Relaxed structures from a DFT study of Si on Sn's site in free-standing monolayer SnO

They can include metastable forms and reference structures, such as a clean host or a free molecule. Learned potentials proposed many of the starting structures, and made any amorphous part.

A slab (O50SiSn49, charge -1, net moment 1 μB), relaxed in HSE06:
100
Lattice="18.8887 0 0 0 18.8887 0 0 0 18" pbc="T T F"
Sn 16.572 16.906 7.377
Sn 1.989 1.319 7.461
Sn 2.178 17.144 7.499
Sn 17.2 1.733 7.638
Sn 16.904 13.28 7.735
Sn 9.346 2.072 7.792
Sn 13.297 1.757 7.881
Sn 5.439 1.852 7.878
Sn 13.48 5.414 7.903
Sn 9.454 5.509 7.911
Sn 5.452 5.67 7.938
Sn 17.09 5.704 7.945
Sn 9.574 9.333 7.949
Sn 5.725 9.382 7.947
Sn 13.211 9.413 7.886
Sn 16.845 9.581 7.902
Sn 1.945 13.2 7.945
Sn 13.129 13.45 7.881
Sn 9.317 17.036 7.899
Sn 1.79 9.542 7.962
Sn 5.732 13.19 7.987
Sn 9.415 13.28 7.963
Sn 5.577 17.106 7.987
Sn 13.121 17.15 7.956
Sn 1.782 5.801 8.055
O 0.086 0.99 8.631
O 17.023 15.264 8.695
O 11.312 2.052 8.822
O 17.328 3.553 8.828
O 0.418 17.145 8.804
O 9.332 0.205 8.861
O 7.414 2.125 8.86
O 11.563 5.39 8.932
O 13.353 7.357 8.934
O 13.127 11.454 8.874
O 18.755 13.215 8.856
O 5.746 0.094 9.027
O 15.617 1.477 9.037
O 5.247 3.71 9.014
O 7.392 5.564 8.984
O 16.895 7.716 9.022
O 3.749 9.449 8.988
O 18.721 9.659 9.036
O 9.565 11.318 9.014
O 16.768 11.439 9.049
O 15.016 13.421 8.979
O 15.154 17.207 8.959
O 13.02 0.067 9.097
O 3.381 1.596 9.147
O 13.587 3.473 9.119
O 3.658 5.922 9.091
O 9.581 7.284 9.074
O 7.787 9.305 9.114
O 11.314 13.384 9.134
O 9.34 15.14 9.105
O 5.66 15.181 9.058
O 11.123 17.092 9.102
O 1.739 4.002 9.204
O 15.344 5.49 9.164
O 5.7 7.618 9.186
O 1.677 7.732 9.219
O 11.431 9.304 9.163
O 14.931 9.506 9.162
O 5.811 11.148 9.15
O 1.88 11.377 9.201
O 3.979 13.116 9.177
O 7.558 13.179 9.194
O 13.178 15.354 9.173
O 3.637 17.118 9.164
O 7.546 17.078 9.155
O 9.402 3.829 9.271
O 1.936 14.787 9.292
O 18.668 5.809 9.401
Si 0.14 18.559 9.654
Sn 18.877 15.281 10.003
Sn 7.513 0.166 10.15
Sn 11.18 0.151 10.138
Sn 15.189 15.272 10.107
Sn 3.507 3.504 10.247
Sn 15.445 3.47 10.163
Sn 11.407 3.677 10.199
Sn 7.389 3.779 10.196
Sn 11.489 7.322 10.16
Sn 7.597 7.432 10.228
Sn 15.103 7.533 10.22
Sn 11.387 11.39 10.19
Sn 14.953 11.483 10.17
Sn 18.749 11.515 10.184
Sn 18.87 3.895 10.304
Sn 3.722 7.67 10.28
Sn 18.714 7.808 10.322
Sn 7.665 11.234 10.262
Sn 3.83 11.275 10.276
Sn 3.763 15.102 10.288
Sn 7.497 15.174 10.283
Sn 11.241 15.249 10.286
O 17.579 18.414 10.327
Sn 15.555 18.772 10.454
O 1.402 18.767 10.623
Sn 3.46 18.816 10.562

A slab (O50SiSn49), relaxed in HSE06:
100
Lattice="18.8887 0 0 0 18.8887 0 0 0 18" pbc="T T F"
Sn 2.081 1.246 7.394
Sn 2.334 17.045 7.389
Sn 17.267 1.935 7.611
Sn 16.882 13.218 7.817
Sn 16.869 16.997 7.82
Sn 5.521 1.816 7.917
Sn 13.368 1.792 7.877
Sn 9.406 2.041 7.861
Sn 9.439 5.45 7.943
Sn 13.509 5.463 7.913
Sn 5.834 9.378 7.934
Sn 13.201 9.377 7.937
Sn 16.865 9.609 7.942
Sn 2.067 13.169 7.932
Sn 13.06 13.352 7.919
Sn 5.475 5.58 7.976
Sn 17.159 5.805 8.008
Sn 9.568 9.294 7.962
Sn 1.864 9.543 7.965
Sn 5.848 13.22 7.973
Sn 9.478 13.311 7.993
Sn 9.386 17.131 7.966
Sn 13.104 17.171 7.968
Sn 1.849 5.804 8.115
Sn 5.621 17.143 8.056
O 0.103 0.883 8.443
O 0.411 17.004 8.509
O 16.924 15.177 8.831
O 15.618 1.536 8.906
O 11.398 2.01 8.888
O 7.441 2.12 8.873
O 17.421 3.576 8.914
O 11.57 5.385 8.905
O 13.068 11.379 8.948
O 18.775 13.227 8.898
O 9.374 0.238 9.017
O 13.384 7.342 9.022
O 3.856 9.476 8.971
O 18.768 9.692 9.031
O 9.576 11.294 8.987
O 14.939 13.343 9.018
O 15.05 17.121 8.993
O 13.63 3.529 9.095
O 5.162 3.585 9.071
O 7.371 5.454 9.065
O 3.715 5.967 9.097
O 9.533 7.209 9.108
O 5.78 7.597 9.146
O 16.934 7.76 9.071
O 5.924 11.198 9.108
O 16.79 11.45 9.143
O 4.052 13.112 9.107
O 5.722 15.206 9.099
O 9.448 15.239 9.124
O 13.117 15.304 9.106
O 5.736 0.108 9.152
O 13.234 0.132 9.223
O 3.191 1.45 9.233
O 15.419 5.511 9.209
O 11.394 9.222 9.19
O 7.826 9.292 9.184
O 14.946 9.511 9.199
O 1.949 11.379 9.21
O 7.661 13.252 9.225
O 3.62 17.071 9.192
O 7.583 17.12 9.199
O 11.239 17.216 9.163
O 9.456 3.776 9.342
O 1.768 4.029 9.306
O 1.741 7.776 9.257
O 11.297 13.341 9.251
O 2.008 14.716 9.325
Si 0.101 18.403 9.373
O 18.706 5.869 9.493
O 17.388 18.131 9.632
Sn 0.086 15.104 10.042
Sn 11.283 0.213 10.24
Sn 15.468 3.538 10.177
Sn 11.475 3.695 10.223
Sn 11.46 7.277 10.196
Sn 14.93 11.447 10.239
Sn 18.83 11.495 10.218
Sn 15.072 15.194 10.158
Sn 7.524 0.166 10.252
Sn 3.475 3.307 10.322
Sn 7.447 3.718 10.278
Sn 7.609 7.396 10.27
Sn 15.137 7.559 10.285
Sn 3.827 7.695 10.281
Sn 7.73 11.242 10.277
Sn 3.938 11.283 10.251
Sn 11.339 11.331 10.251
Sn 3.843 15.074 10.306
Sn 7.572 15.207 10.32
Sn 11.28 15.269 10.328
Sn 15.305 18.836 10.305
Sn 0.028 3.988 10.421
Sn 18.79 7.876 10.372
O 1.166 18.517 10.547
Sn 3.259 18.698 10.611

A slab (O50SiSn49, charge -2), relaxed in HSE06:
100
Lattice="18.8887 0 0 0 18.8887 0 0 0 18" pbc="T T F"
Sn 1.9 1.528 7.483
Sn 17.012 1.532 7.487
Sn 1.909 17.331 7.481
Sn 17.002 17.334 7.483
Sn 9.452 1.919 7.762
Sn 9.454 16.981 7.762
Sn 5.411 1.773 7.878
Sn 13.502 1.771 7.886
Sn 5.419 17.115 7.878
Sn 13.494 17.122 7.886
Sn 9.454 5.434 7.959
Sn 13.32 5.549 7.996
Sn 5.588 5.557 7.995
Sn 5.844 9.442 8.031
Sn 9.459 9.439 8.04
Sn 13.069 9.44 8.035
Sn 5.608 13.329 7.987
Sn 13.303 13.337 7.991
Sn 9.458 13.45 7.958
Sn 1.912 5.816 8.147
Sn 16.999 5.812 8.147
Sn 1.916 13.074 8.126
Sn 16.99 13.079 8.131
Sn 2.001 9.448 8.172
Sn 16.901 9.448 8.175
O 0.014 1.336 8.681
O 0.013 17.506 8.683
O 9.449 0.009 8.802
O 7.494 1.888 8.821
O 11.408 1.885 8.821
O 7.502 17.011 8.828
O 11.402 17.018 8.828
O 5.661 0.001 9.031
O 13.248 0.004 9.045
O 9.457 7.32 9.038
O 9.46 11.554 9.032
O 3.408 1.656 9.097
O 15.505 1.658 9.102
O 5.415 3.572 9.073
O 13.489 3.565 9.083
O 7.481 5.415 9.089
O 11.427 5.41 9.09
O 5.852 7.518 9.106
O 13.061 7.509 9.104
O 5.861 11.37 9.101
O 13.053 11.374 9.098
O 7.496 13.468 9.093
O 11.418 13.472 9.099
O 5.437 15.312 9.069
O 13.47 15.323 9.077
O 3.424 17.217 9.091
O 15.49 17.221 9.095
O 9.452 3.631 9.193
O 1.778 4.009 9.235
O 17.136 4.008 9.24
O 4.03 9.448 9.199
O 14.876 9.446 9.213
O 0.004 9.454 9.199
O 3.858 13.157 9.24
O 15.048 13.168 9.248
O 1.79 14.879 9.215
O 17.121 14.88 9.226
O 9.455 15.262 9.18
O 3.845 5.736 9.259
O 15.064 5.724 9.258
O 7.744 9.439 9.318
O 11.176 9.436 9.319
O 0.01 12.96 9.321
O 0.011 5.941 9.352
O 2.014 11.198 9.447
O 16.888 11.203 9.447
O 2.009 7.706 9.455
O 16.894 7.699 9.453
Si 0.014 18.867 9.663
Sn 7.539 0.005 10.022
Sn 11.364 0.007 10.025
Sn 7.461 3.557 10.191
Sn 11.444 3.552 10.193
Sn 7.47 15.333 10.189
Sn 11.439 15.34 10.192
Sn 3.585 3.573 10.268
Sn 15.325 3.578 10.273
Sn 7.634 7.39 10.278
Sn 11.278 7.385 10.278
Sn 7.64 11.492 10.277
Sn 11.275 11.493 10.278
Sn 0.014 14.911 10.346
Sn 3.598 15.294 10.258
Sn 15.312 15.298 10.266
Sn 0.013 4.005 10.381
Sn 3.972 7.573 10.402
Sn 14.936 7.564 10.405
Sn 3.976 11.325 10.395
Sn 14.931 11.329 10.399
Sn 0.009 7.715 10.514
Sn 0.009 11.2 10.502
O 1.367 18.865 10.518
Sn 3.416 18.879 10.502
Sn 15.501 18.882 10.508
O 17.55 18.866 10.519

A slab (O50SiSn49, charge -2), relaxed in HSE06:
100
Lattice="18.8887 0 0 0 18.8887 0 0 0 18" pbc="T T F"
Sn 16.36 16.741 7.297
Sn 17.163 0.867 7.398
Sn 1.952 1.142 7.529
Sn 13.066 1.957 7.527
Sn 2.231 16.97 7.646
Sn 16.936 13.227 7.748
Sn 9.324 2.092 7.855
Sn 13.452 5.573 7.869
Sn 13.08 9.416 7.862
Sn 17.035 9.553 7.904
Sn 13.085 13.255 7.87
Sn 13.128 17.138 7.875
Sn 5.339 5.542 8.001
Sn 9.328 5.487 7.962
Sn 17.082 5.822 8.037
Sn 9.351 9.34 7.984
Sn 5.737 9.444 8.016
Sn 2.013 9.649 8.024
Sn 9.391 13.32 8.004
Sn 9.512 17.127 7.95
Sn 5.355 1.698 8.055
Sn 1.802 5.732 8.112
Sn 2.056 13.34 8.072
Sn 5.846 13.386 8.101
Sn 5.604 17.136 8.157
O 0.065 0.691 8.609
O 12.997 0.246 8.725
O 11.341 2.322 8.715
O 13.887 3.508 8.673
O 16.893 15.164 8.763
O 15.004 9.503 8.896
O 14.984 13.198 8.945
O 18.799 13.253 8.877
O 0.449 16.916 8.908
O 9.558 0.276 8.951
O 7.455 2.008 9.005
O 7.274 5.448 8.988
O 11.565 5.453 9.013
O 15.188 5.956 9.022
O 13.125 7.613 9.03
O 0.085 9.711 9.047
O 9.351 11.322 9.008
O 13.034 11.293 9.01
O 13.146 15.148 9.011
O 15.01 17.123 9.003
O 15.911 1.272 9.06
O 5.236 3.55 9.135
O 17.18 3.955 9.078
O 9.395 7.231 9.116
O 5.587 7.499 9.102
O 5.91 11.344 9.103
O 16.91 11.364 9.088
O 11.241 13.243 9.142
O 9.507 15.239 9.101
O 7.729 17.193 9.132
O 3.346 1.474 9.209
O 1.644 3.862 9.181
O 1.934 7.799 9.19
O 17.085 7.845 9.215
O 11.132 9.345 9.153
O 3.923 9.579 9.188
O 11.339 17.133 9.224
O 5.738 0.028 9.33
O 3.624 5.681 9.327
O 7.612 9.264 9.262
O 2.048 11.491 9.288
O 4.114 13.3 9.281
O 5.805 15.346 9.29
O 3.631 17.052 9.334
O 9.34 3.867 9.389
O 0.025 5.942 9.423
O 7.645 13.37 9.363
O 1.955 14.681 9.657
Si 0.131 18.344 9.718
Sn 15.47 3.155 10.005
Sn 11.422 0.244 10.094
Sn 15.009 11.344 10.129
Sn 15.116 15.126 10.064
Sn 18.817 15.159 10.135
Sn 11.308 3.774 10.228
Sn 11.353 7.399 10.198
Sn 15.069 7.7 10.188
Sn 11.241 11.302 10.223
Sn 18.859 11.539 10.211
Sn 7.636 0.163 10.264
Sn 3.4 3.506 10.303
Sn 7.283 3.717 10.277
Sn 7.46 7.346 10.257
Sn 3.765 7.625 10.347
Sn 7.636 11.332 10.338
Sn 11.363 15.182 10.272
Sn 18.823 4.03 10.376
Sn 0.04 7.9 10.362
Sn 3.952 11.423 10.365
Sn 7.682 15.331 10.376
O 17.595 18.145 10.437
Sn 3.816 15.137 10.511
Sn 15.611 18.643 10.463
O 1.37 18.642 10.693
Sn 3.42 18.777 10.703

A slab (O50SiSn49, charge -2), relaxed in HSE06:
100
Lattice="18.8887 0 0 0 18.8887 0 0 0 18" pbc="T T F"
Sn 16.375 16.741 7.296
Sn 17.178 0.867 7.395
Sn 1.967 1.141 7.528
Sn 13.074 1.956 7.52
Sn 2.251 16.97 7.645
Sn 16.95 13.224 7.748
Sn 9.335 2.088 7.856
Sn 13.465 5.57 7.863
Sn 13.096 9.412 7.86
Sn 17.05 9.548 7.904
Sn 13.101 13.252 7.869
Sn 13.143 17.136 7.873
Sn 5.353 5.538 8.003
Sn 9.341 5.483 7.961
Sn 17.099 5.818 8.034
Sn 9.365 9.337 7.981
Sn 5.751 9.442 8.015
Sn 2.028 9.647 8.025
Sn 9.407 13.317 8.003
Sn 9.529 17.125 7.951
Sn 5.37 1.693 8.057
Sn 1.818 5.728 8.113
Sn 2.071 13.337 8.071
Sn 5.862 13.385 8.101
Sn 5.622 17.131 8.159
O 0.08 0.688 8.606
O 13.011 0.247 8.719
O 11.354 2.322 8.712
O 13.905 3.505 8.662
O 16.907 15.162 8.76
O 15.02 9.496 8.895
O 15 13.195 8.946
O 18.812 13.249 8.877
O 0.467 16.913 8.905
O 9.574 0.273 8.952
O 7.47 2.005 9.01
O 7.288 5.445 8.989
O 11.578 5.45 9.009
O 15.203 5.954 9.013
O 13.139 7.608 9.026
O 0.1 9.707 9.047
O 9.367 11.319 9.006
O 13.051 11.288 9.009
O 13.162 15.145 9.008
O 15.023 17.122 9.003
O 15.928 1.27 9.058
O 5.251 3.547 9.136
O 17.195 3.952 9.076
O 9.408 7.229 9.113
O 5.601 7.496 9.102
O 11.148 9.341 9.149
O 5.925 11.343 9.102
O 16.925 11.359 9.086
O 11.258 13.238 9.141
O 9.526 15.235 9.1
O 7.747 17.189 9.134
O 3.362 1.468 9.209
O 1.66 3.856 9.18
O 1.951 7.796 9.19
O 17.102 7.839 9.214
O 3.939 9.578 9.187
O 11.356 17.131 9.225
O 5.755 0.023 9.333
O 3.639 5.677 9.331
O 7.626 9.262 9.26
O 2.062 11.488 9.29
O 4.128 13.297 9.279
O 5.821 15.342 9.293
O 3.646 17.048 9.335
O 9.353 3.866 9.391
O 0.043 5.937 9.423
O 7.662 13.368 9.362
O 1.969 14.677 9.656
Si 0.146 18.34 9.715
Sn 15.483 3.152 10
Sn 11.44 0.243 10.093
Sn 15.024 11.34 10.127
Sn 15.131 15.124 10.063
Sn 18.832 15.157 10.132
Sn 11.322 3.773 10.226
Sn 11.367 7.395 10.195
Sn 15.084 7.693 10.184
Sn 11.257 11.298 10.221
Sn 18.873 11.536 10.211
Sn 7.653 0.158 10.267
Sn 3.415 3.503 10.304
Sn 7.298 3.714 10.279
Sn 7.475 7.345 10.256
Sn 3.781 7.624 10.347
Sn 7.651 11.329 10.336
Sn 11.38 15.178 10.272
Sn 18.838 4.025 10.375
Sn 0.056 7.896 10.361
Sn 3.967 11.421 10.365
Sn 7.7 15.326 10.377
O 17.61 18.138 10.432
Sn 3.83 15.133 10.511
Sn 15.626 18.641 10.461
O 1.384 18.639 10.691
Sn 3.434 18.773 10.704

A slab (O50SiSn49, charge +2), relaxed in r2SCAN+rVV10:
100
Lattice="18.7767 0 0 0 18.7767 0 0 0 18" pbc="T T F"
Sn 2.181 2.222 7.337
Sn 16.595 16.554 7.337
O 1.327 0.427 7.943
Sn 16.817 1.99 7.862
Sn 1.956 16.784 7.86
O 17.461 18.346 7.931
Sn 5.616 5.527 8.038
Sn 13.163 13.252 8.038
Sn 13.099 1.728 8.119
Sn 5.856 1.939 8.094
Sn 9.583 5.581 8.128
Sn 1.602 5.659 8.076
Sn 5.525 9.249 8.144
Sn 9.389 9.389 8.092
Sn 13.252 9.528 8.143
Sn 17.176 13.117 8.077
Sn 9.195 13.197 8.126
Sn 12.922 16.839 8.095
Sn 5.677 17.05 8.115
Sn 9.493 1.905 8.238
Sn 13.303 5.65 8.203
Sn 5.474 13.126 8.201
Sn 9.283 16.873 8.236
Sn 16.832 5.727 8.316
Sn 1.853 9.356 8.293
Sn 16.926 9.422 8.293
Sn 1.947 13.051 8.316
Si 0.001 -0.001 8.806
O 3.691 1.88 8.828
O 15.089 16.901 8.831
O 1.482 3.5 8.896
O 17.294 15.275 8.896
O 15.149 1.448 8.984
O 3.626 17.326 8.979
O 3.518 5.423 9.103
O 7.594 5.571 9.112
O 11.184 13.208 9.11
O 15.259 13.354 9.104
O 13.339 3.551 9.249
O 7.458 9.242 9.246
O 11.32 9.536 9.246
O 5.439 15.226 9.245
O 5.609 3.73 9.348
O 16.826 3.679 9.266
O 5.553 7.27 9.297
O 9.53 7.475 9.264
O 13.232 7.624 9.255
O 5.545 11.152 9.255
O 9.248 11.302 9.263
O 13.224 11.508 9.295
O 13.17 15.049 9.349
O 1.952 15.097 9.267
O 9.388 0 9.372
O 5.681 0.18 9.442
O 11.327 1.809 9.448
O 7.636 1.979 9.408
O 9.561 3.808 9.444
O 11.513 5.602 9.387
O 1.797 7.444 9.381
O 16.98 11.332 9.382
O 7.264 13.174 9.385
O 9.215 14.969 9.442
O 11.141 16.798 9.405
O 7.45 16.968 9.446
O 13.093 18.596 9.443
O 18.188 1.356 9.503
O 18.67 5.605 9.484
O 16.827 7.571 9.527
O 3.752 9.222 9.473
O 0.001 9.389 9.494
O 15.025 9.555 9.471
O 1.952 11.208 9.527
O 0.107 13.171 9.482
O 0.586 17.417 9.505
O 14.997 5.626 9.631
O 3.782 13.152 9.632
Sn 3.702 0.212 10.237
Sn 3.597 3.64 10.238
Sn 15.182 15.137 10.239
Sn 15.069 18.565 10.245
Sn 18.718 3.471 10.39
Sn 7.536 7.393 10.393
Sn 11.242 11.385 10.391
Sn 0.059 15.304 10.392
Sn 15.054 3.674 10.536
Sn 7.588 3.857 10.511
Sn 3.697 7.283 10.487
Sn 11.365 7.588 10.454
Sn 7.414 11.189 10.454
Sn 15.08 11.493 10.487
Sn 11.189 14.921 10.509
Sn 3.725 15.106 10.533
Sn 7.554 0.077 10.61
Sn 11.435 3.737 10.56
Sn 7.341 15.04 10.557
Sn 11.22 18.699 10.611
Sn 18.761 7.484 10.663
Sn 14.957 7.655 10.655
Sn 3.821 11.123 10.656
Sn 0.018 11.294 10.663

A slab (O50SiSn49, charge +2), relaxed in rev-vdW-DF2:
100
Lattice="19.0771 0 0 0 19.0771 0 0 0 18" pbc="T T F"
Sn 2.221 2.257 7.319
Sn 16.853 16.82 7.323
O 1.307 0.451 7.87
Sn 17.054 1.994 7.857
Sn 2.014 17.088 7.85
O 17.749 18.632 7.886
Sn 13.298 1.75 8.142
Sn 5.955 1.98 8.12
Sn 5.709 5.607 8.056
Sn 9.743 5.673 8.147
Sn 1.623 5.752 8.073
Sn 9.534 9.539 8.11
Sn 17.451 13.325 8.078
Sn 9.329 13.405 8.147
Sn 13.362 13.466 8.06
Sn 13.116 17.095 8.122
Sn 5.781 17.336 8.138
Sn 13.513 5.751 8.205
Sn 5.609 9.385 8.151
Sn 13.464 9.695 8.154
Sn 5.563 13.333 8.201
Sn 9.659 1.941 8.262
Sn 17.1 5.823 8.31
Sn 1.883 9.497 8.296
Sn 17.198 9.585 8.298
Sn 1.976 13.262 8.306
Sn 9.423 17.141 8.263
Si 19.072 0.003 8.767
O 3.737 1.908 8.841
O 15.33 17.164 8.836
O 1.489 3.563 8.87
O 17.581 15.515 8.876
O 15.372 1.469 9.026
O 3.699 17.615 9.012
O 3.567 5.504 9.105
O 7.721 5.652 9.131
O 11.35 13.421 9.132
O 15.508 13.569 9.113
O 17.09 3.732 9.245
O 1.984 15.352 9.241
O 5.531 15.475 9.249
O 13.549 3.615 9.251
O 5.64 7.372 9.32
O 9.684 7.596 9.29
O 13.45 7.758 9.261
O 7.567 9.381 9.264
O 11.5 9.696 9.264
O 5.623 11.326 9.252
O 9.384 11.48 9.29
O 13.432 11.702 9.327
O 9.543 0.004 9.395
O 7.772 2.024 9.431
O 5.693 3.787 9.39
O 11.708 5.704 9.411
O 1.82 7.559 9.397
O 17.261 11.519 9.403
O 7.365 13.379 9.412
O 13.378 15.286 9.392
O 11.303 17.054 9.442
O 5.781 0.207 9.482
O 18.462 1.352 9.492
O 11.517 1.834 9.494
O 9.732 3.876 9.478
O 18.958 5.695 9.496
O 17.094 7.7 9.529
O 3.81 9.359 9.492
O 0.004 9.54 9.504
O 15.268 9.721 9.488
O 1.987 11.384 9.524
O 0.119 13.388 9.496
O 9.344 15.202 9.475
O 7.567 17.252 9.49
O 0.61 17.732 9.488
O 13.294 18.869 9.48
O 15.242 5.719 9.634
O 3.836 13.37 9.629
Sn 3.775 0.227 10.274
Sn 3.645 3.702 10.254
Sn 15.426 15.374 10.257
Sn 15.299 18.846 10.272
Sn 19.008 3.522 10.375
Sn 7.654 7.508 10.42
Sn 11.415 11.567 10.422
Sn 0.069 15.557 10.376
Sn 15.298 3.735 10.538
Sn 7.723 3.922 10.547
Sn 3.749 7.396 10.51
Sn 11.555 7.717 10.479
Sn 7.515 11.364 10.477
Sn 15.327 11.681 10.514
Sn 3.778 15.352 10.532
Sn 11.633 3.808 10.595
Sn 11.349 15.152 10.55
Sn 7.443 15.276 10.592
Sn 7.685 0.09 10.651
Sn 19.054 7.605 10.68
Sn 15.202 7.782 10.669
Sn 3.876 11.303 10.665
Sn 0.029 11.476 10.681
Sn 11.395 18.992 10.654

A slab (O50SiSn49, charge +1, net moment 1 μB), relaxed in r2SCAN+rVV10:
100
Lattice="18.7767 0 0 0 18.7767 0 0 0 18" pbc="T T F"
Sn 2.456 2.011 7.427
Sn 2.166 16.977 7.443
Sn 16.645 1.923 7.467
Sn 1.803 5.555 7.792
Sn 16.856 5.757 7.803
Sn 13.221 5.646 7.916
Sn 5.525 9.273 7.926
Sn 13.231 9.567 7.946
Sn 1.891 13.117 7.92
Sn 17.089 13.194 7.949
Sn 16.809 17.018 7.916
Sn 13.086 1.673 8.033
Sn 5.604 5.436 8.01
Sn 1.875 9.312 7.959
Sn 9.335 9.419 7.985
Sn 16.978 9.441 7.962
Sn 5.476 13.279 7.974
Sn 9.472 5.6 8.055
Sn 9.264 13.188 8.053
Sn 13.185 13.235 8.054
Sn 5.664 17.14 8.113
Sn 5.767 1.858 8.237
Sn 9.431 1.942 8.166
Sn 9.408 16.813 8.167
Sn 13.04 16.838 8.215
O 0.325 17.644 8.194
O 18.384 1.531 8.622
O 16.789 3.689 8.619
O 1.68 3.54 8.758
O 1.816 15.235 8.753
O 17.236 15.25 8.938
O 15.201 1.503 8.959
O 13.323 3.593 9.048
O 3.599 5.44 9.041
O 18.674 5.541 9.009
O 13.222 7.643 8.99
O 5.491 11.261 8.964
O 7.536 5.581 9.136
O 15.044 5.655 9.141
O 5.54 7.328 9.114
O 1.833 7.398 9.064
O 16.89 7.544 9.101
O 7.386 9.312 9.108
O 11.297 9.54 9.069
O 1.904 11.219 9.102
O 17.059 11.319 9.123
O 11.229 13.118 9.095
O 15.278 13.301 9.112
O 3.478 17.329 9.092
O 3.674 1.75 9.18
O 11.486 5.647 9.185
O 9.459 7.521 9.175
O 0.042 9.336 9.186
O 3.722 9.276 9.196
O 15.109 9.515 9.151
O 9.216 11.305 9.2
O 13.268 11.426 9.247
O 7.252 13.236 9.193
O 3.639 13.253 9.211
O 5.404 15.279 9.203
O 15.008 16.892 9.234
O 9.433 18.757 9.217
Si 18.751 0.058 9.285
O 11.283 1.894 9.319
O 0.139 13.201 9.296
O 7.556 16.846 9.284
O 5.845 0.06 9.382
O 7.661 1.992 9.438
O 5.582 3.7 9.441
O 9.531 3.876 9.382
O 9.314 14.892 9.399
O 13.184 14.936 9.442
O 13.052 18.705 9.358
O 11.214 16.762 9.459
O 17.262 18.228 9.701
Sn 18.672 3.472 9.909
Sn 15.155 3.688 10.127
Sn 0.175 15.145 10.171
Sn 3.549 15.255 10.226
O 1.179 0.254 10.308
Sn 3.559 3.672 10.292
Sn 3.676 7.35 10.276
Sn 18.769 7.386 10.268
Sn 7.453 7.462 10.292
Sn 11.382 7.598 10.26
Sn 15.037 7.582 10.271
Sn 3.737 11.238 10.289
Sn 7.309 11.256 10.272
Sn 11.245 11.313 10.319
Sn 15.174 11.364 10.328
Sn 11.453 3.794 10.404
Sn 0.094 11.219 10.359
Sn 7.357 15.028 10.445
Sn 15.141 15.037 10.389
Sn 15.164 18.723 10.443
Sn 7.591 3.856 10.527
Sn 11.2 14.865 10.528
Sn 7.617 18.766 10.524
Sn 11.226 18.767 10.522
Sn 3.268 0.094 10.573

A slab (O50SiSn49, charge +1, net moment 1 μB), relaxed in rev-vdW-DF2:
100
Lattice="19.0771 0 0 0 19.0771 0 0 0 18" pbc="T T F"
Sn 2.44 2.05 7.428
Sn 2.205 17.253 7.433
Sn 16.912 1.943 7.454
Sn 1.818 5.649 7.797
Sn 17.119 5.855 7.806
Sn 13.441 5.745 7.921
Sn 5.614 9.407 7.935
Sn 1.937 13.322 7.923
Sn 17.093 17.261 7.906
Sn 13.29 1.69 8.04
Sn 5.697 5.519 8.015
Sn 1.91 9.448 7.964
Sn 9.483 9.568 7.999
Sn 17.247 9.607 7.963
Sn 13.443 9.735 7.951
Sn 17.37 13.4 7.952
Sn 5.562 13.487 7.986
Sn 9.64 5.692 8.064
Sn 9.393 13.4 8.068
Sn 13.383 13.448 8.057
Sn 5.751 17.432 8.135
Sn 5.862 1.896 8.245
Sn 9.597 1.975 8.177
Sn 9.541 17.084 8.181
Sn 13.239 17.104 8.218
O 0.334 17.951 8.153
O 18.687 1.541 8.6
O 17.052 3.736 8.602
O 1.855 15.485 8.75
O 1.678 3.609 8.757
O 15.44 1.513 8.949
O 13.54 3.643 9.048
O 3.648 5.519 9.042
O 18.945 5.637 9.032
O 13.445 7.777 8.99
O 5.574 11.429 8.967
O 17.525 15.478 8.955
O 7.669 5.663 9.136
O 5.629 7.425 9.135
O 1.854 7.51 9.089
O 17.146 7.683 9.103
O 7.501 9.445 9.127
O 11.48 9.702 9.083
O 1.948 11.386 9.103
O 17.341 11.509 9.142
O 11.393 13.334 9.1
O 15.523 13.515 9.106
O 3.539 17.616 9.097
O 3.717 1.798 9.162
O 11.69 5.743 9.205
O 15.29 5.743 9.162
O 9.622 7.639 9.195
O 3.786 9.405 9.216
O 0.044 9.486 9.187
O 15.348 9.693 9.163
O 9.349 11.484 9.218
O 7.352 13.445 9.225
O 3.702 13.464 9.237
O 5.488 15.532 9.213
O 15.255 17.153 9.221
O 9.584 19.06 9.23
Si 19.049 0.053 9.267
O 11.47 1.917 9.35
O 13.471 11.625 9.27
O 0.165 13.406 9.306
O 7.669 17.132 9.32
O 5.932 0.085 9.421
O 7.795 2.037 9.447
O 9.704 3.944 9.402
O 9.441 15.13 9.424
O 13.26 18.99 9.382
O 5.674 3.763 9.466
O 13.39 15.175 9.454
O 11.381 17.023 9.471
O 17.556 18.507 9.693
Sn 18.953 3.528 9.916
Sn 15.396 3.742 10.131
Sn 0.193 15.376 10.183
Sn 3.608 15.5 10.243
O 1.168 0.25 10.321
Sn 3.625 3.736 10.308
Sn 3.732 7.455 10.301
Sn 19.055 7.513 10.288
Sn 7.576 7.569 10.313
Sn 11.575 7.726 10.279
Sn 15.277 7.719 10.287
Sn 3.799 11.404 10.308
Sn 7.418 11.428 10.296
Sn 11.42 11.503 10.339
Sn 15.415 11.561 10.348
Sn 11.65 3.856 10.429
Sn 0.108 11.396 10.375
Sn 15.378 15.274 10.395
Sn 15.418 19.008 10.44
Sn 7.728 3.922 10.547
Sn 11.367 15.103 10.548
Sn 7.462 15.274 10.477
Sn 11.403 19.058 10.549
Sn 7.741 0.006 10.554
Sn 3.292 0.111 10.572
